First-principles data

## P-4m2 AlGaAs2(112) [zincblende (110)] on Pmc21 AlInN2(100) [wurtzite (11-20)]
r²SCAN+rVV10 results
interfacial work of separation: 1.53 J/m2
shortest film–substrate distance: 1.87 angstrom
interface dipole (ID): 0.74 eV

## P6/mmm BaAg5(0001)/P-4m2 AlGaAs2(100) [zincblende (110)]
r²SCAN+rVV10 results
remark: this method failed a lab check: work of separation
interfacial work of separation: 1.18 J/m2